First-principles data

hydroxylated monoclinic HfO<sub>2</sub>(-111) with 2.3 terminal OH and 2.3 bridging OH per nm², after 3.1 exchanges per nm² of OH for Cl, one impact of a neutral 25 eV Ar atom, normal incidence, impact line 0.33 Å from a Hf atom 1.4 Å below the top and 1.66 Å from an O atom 0.9 Å below the top, slab at 0 K, at peak force on the projectile | PBEsol on r²SCAN geometries (remark: not checked against measurements; one trajectory, not a mean) | potential energy (relative to the slab at rest and the projectile far away): 19.84 eV
clean Si<sub>0.5</sub>Ge<sub>0.5</sub>(100)-p(2×2) surface with buckled dimers, one impact of a neutral 50 eV Ar atom, incident at 30° from the normal, on a line that passes 1.60 Å from Ge 1.5 Å below the top and 0.75 Å from Ge 2.9 Å below the top, slab at 0 K, at the moment of the greatest force on the projectile | r²SCAN+rVV10 on r²SCAN geometries (remark: not checked against measurements; one trajectory, not a mean) | potential energy (relative to the slab at rest and the projectile far away): 25.94 eV
partially F-substituted H–Si(111), one H per top Si atom before 7.8 H→F exchanges per nm², one impact of a neutral 50 eV Ar atom, at the instant of maximum force on the projectile, normal incidence onto a 0 K slab, aimed 0.1 Å from the highest Si, flight line 0.10 Å from F (1.6 Å above the top) and 0.10 Å from Si (at the top) | r²SCAN+rVV10 on r²SCAN geometries (remark: not checked against measurements; one trajectory, not a mean) | potential energy (relative to the slab at rest and the projectile far away): 23.06 eV
clean Cu(111), one impact of a neutral 5 eV F atom, impacting along the normal, in-plane distances 0.71 Å and 1.90 Å from two uppermost Cu atoms, at 0 K, when the force on the projectile peaks | PBEsol on r²SCAN geometries (remark: not checked against measurements; one trajectory, not a mean) | potential energy (relative to the slab at rest and the projectile far away): 1.17 eV
clean amorphous Al<sub>2</sub>O<sub>3</sub> surface, one impact of a neutral 5 eV H atom, normal incidence, impact line 0.79 Å from an O atom 0.6 Å below the top and 0.88 Å from an Al atom 1.2 Å below the top, slab at 0 K, at peak force on the projectile | RPBE on r²SCAN geometries (remark: not checked against measurements; one trajectory, not a mean; a learned potential made the glass) | potential energy (relative to the slab at rest and the projectile far away): 4.39 eV
clean α-quartz SiO<sub>2</sub>(0001) closed with siloxane bridges, one impact of a neutral 25 eV Ar atom, incident along the normal, aimed at a point 0.1 Å from the highest Si atom, on a line that passes 1.57 Å from O at the top and 1.51 Å from O 0.1 Å below the top, slab at 0 K, at the moment of the greatest force on the projectile | RPBE on r²SCAN geometries (remark: not checked against measurements; one trajectory, not a mean) | potential energy (relative to the slab at rest and the projectile far away): 16.57 eV
reconstructed clean β-Si<sub>3</sub>N<sub>4</sub>(0001), one impact of a neutral 50 eV Ar atom, normal incidence, impact line 0.67 Å from a N atom 0.5 Å below the top and 1.64 Å from a Si atom 0.9 Å below the top, slab at 0 K, at peak force on the projectile | r2SCAN (remark: not checked against measurements; one trajectory, not a mean) | potential energy (relative to the slab at rest and the projectile far away): 9.83 eV
GaN(0001), with three Cl for every four top Ga atoms, one impact of a neutral 50 eV Ar atom, incident along the normal, aimed at a point 0.1 Å from the highest atom, which is Cl, on a line that passes 0.13 Å from Cl 2.1 Å above the top and 0.40 Å from Ga at the top, slab at 0 K, at the moment of the greatest force on the projectile | r2SCAN (remark: not checked against measurements; one trajectory, not a mean) | potential energy (relative to the slab at rest and the projectile far away): 26.23 eV
uncovered MgO(100) substrate, one impact of a neutral 5 eV H atom, incident along the normal, aimed at a point 0.1 Å from the highest Mg atom, on a line that passes 0.10 Å from Mg at the top and 0.09 Å from O 2.1 Å below the top, slab at 0 K, at the moment of the greatest force on the projectile | r²SCAN+rVV10 on r²SCAN geometries (remark: not checked against measurements; one trajectory, not a mean) | potential energy (relative to the slab at rest and the projectile far away): 4.74 eV
isolated graphene monolayer, one impact of a neutral 25 eV F atom, impacting along the normal, in-plane distances 1.10 Å and 1.11 Å from two uppermost C atoms, at 0 K, when the force on the projectile peaks | RPBE on r²SCAN geometries (remark: not checked against measurements; one trajectory, not a mean) | potential energy (relative to the slab at rest and the projectile far away): 12.93 eV
clean amorphous InGaZnO<sub>4</sub> surface, one impact of a neutral 25 eV H atom, normal incidence, impact line 0.86 Å from an O atom 2.0 Å below the top and 1.02 Å from a Zn atom 2.0 Å below the top, slab at 0 K, at peak force on the projectile | r2SCAN (remark: not checked against measurements; one trajectory, not a mean; a learned potential made the glass) | potential energy (relative to the slab at rest and the projectile far away): 3.68 eV
free-standing single-layer hexagonal BN, one impact of a neutral 15 eV Ar atom, incident along the normal, aimed at a point 0.1 Å from the highest B atom, on a line that passes 0.10 Å from B at the top and 1.38 Å from N at the top, slab at 0 K, at the moment of the greatest force on the projectile | PBEsol on r²SCAN geometries (remark: not checked against measurements; one trajectory, not a mean) | potential energy (relative to the slab at rest and the projectile far away): 8.04 eV